Calculated properties

V3Cr2W7 (space group Immm) by BEEF-vdW -> cell volume per atom 14.7 Å³/atom